Simulation summary

Compound; Symmetry; System; Method; Remark; Result
TaAl intermetallic; P2_1/m, no. 11; -; r2SCAN meta-GGA; -; "density of states within about 0.2 eV of the Fermi level 0.433 states/eV per atom; mean Fermi velocity 4.738 10⁵ m/s; shear modulus (Hill average) 62.82 GPa; Young's modulus (Hill average) 167.2 GPa; Poisson's ratio (Hill average) 0.331; longitudinal speed of sound in a polycrystal 4.885 km/s"
magnesium mercury zinc selenide (Mg2HgZnSe4); P-4m2, no. 115; -; PET-MAD-S 1.6 (machine-learned potential); -; formation energy -1.00 eV per atom
RuOI2; Immm, no. 71; -; HSE06+D3(BJ); -; calculated band gap 0.00 eV
InB5P3Sb3; P3m1, no. 156; -; PBEsol+D3(BJ); -; density of states within about 0.4 eV of the Fermi level 0.151 states/eV per atom
In4SiO8; C2/m; -; DD-RSH-CAM; -; calculated smallest direct gap 4.347 eV
scheelite lutetium orthoniobate; -; +1% (001) biaxial strain, out-of-plane dimension fixed; r²SCAN+D3(BJ)-ATM; -; calculated band gap 4.19 eV
Na4HCl2Br; P2/m, no. 10; -; PET-OMAD-S+D3(BJ) (machine-learned potential); -; "shear modulus (Hill average) 16.41 GPa; Young's modulus (Hill average) 40.84 GPa; Poisson's ratio (Hill average) 0.244; longitudinal speed of sound in a polycrystal 4.451 km/s; transverse speed of sound in a polycrystal 2.589 km/s; elastic Debye temperature 311.6 K"
K2NiF2Br2; C2/m; -; DFT (PBEsol); -; bulk modulus 26 GPa
GeSi5C6; P31m; -; PET-MAD-S 1.6 (machine-learned potential); -; "mean lattice thermal conductivity at 300 K 205.6 W/(m K); lattice thermal conductivity across the c axis at 300 K 202.4 W/(m K); lattice thermal conductivity along the c axis at 300 K 212.1 W/(m K); mean lattice thermal conductivity at 300 K with a single isotope of each element 242.5 W/(m K)"
thallium copper oxide (TlCu3O2); P2, no. 3; -; MACE-MPA-0+D3(BJ) (machine-learned potential); -; lowest optical phonon at the zone centre (negative if imaginary) 24.19 cm⁻¹
aluminium monotelluride (AlTe); Fm-3m, no. 225; -; HSE06+D3(BJ); doubtful: it includes the strain energy of another functional's geometry; energy relative to the R3m structure 129.1 meV/atom
HgGa4Bi4Se; R3m; -; DFT (PBEsol); -; volume 31.2 Å³ per atom
InAsS3; Cmc21; -; MACE-MPA-0+D3(BJ) (machine-learned potential); -; lowest optical phonon at the zone centre (negative if imaginary) 39.32 cm⁻¹
ordered Sn0.25Si0.75; Imm2, no. 44; -; r2SCAN meta-GGA; -; volume 23.4 Å³ per atom
strontium mercury oxide (Sr2HgO3); R-3m, no. 166; -; DFT (PBEsol); -; calculated band gap 2.49 eV
TiAuZnGa intermetallic; Pmmm, no. 47; -; vdW-DF; -; formation energy -0.31 eV per atom
CrW2; C2/m; -; HSE06 hybrid DFT; -; formation energy 0.41 eV per atom
gray antimony (Sb); -; shear strain of +2.25% between the [1-100] and [0001] directions; PET-OMAD-S (machine-learned potential); -; "energy relative to the unstrained cell 1.467 meV/atom; shear stress 0.692 GPa"
Ni3In2Bi intermetallic; P6/mmm, no. 191; -; r2SCAN meta-GGA; -; density of states within about 0.2 eV of the Fermi level 0.657 states/eV per atom
MgZn3O4; Cmmm; -3.6% uniaxial strain along [100]; PET-MAD-S 1.6 (machine-learned potential); -; "energy relative to the unstrained cell 9.924 meV/atom; uniaxial stress, positive in tension -9.397 GPa"
Na2HPS4; P1, no. 1; -; r2SCAN meta-GGA; -; static dielectric constant 6.5
titanium molybdenum aluminum nitride (Ti2MoAlN2); Imm2, no. 44; 8 GPa; r2SCAN meta-GGA; -; volume 11.5 Å³ per atom
PbGaAlS4; P4/nbm; -; DFT-LDA; -; calculated smallest direct gap 1.971 eV
AlNa3AsP; C2/m, no. 12; -; HSEsol; doubtful: it includes the strain energy of another functional's geometry; energy of mixing from Na3AlAs2 and Na3AlP2 in the Ibam structure 1.305 meV/atom